DFT results

## monoclinic BaZrSiO5(100) surface in C2/c, #15, O termination above O and BaZrSiO
r²SCAN results
filled surface-state position with respect to the VB maximum: 0.24 eV
mean of the two principal surface stresses (tension positive): 2.4 N/m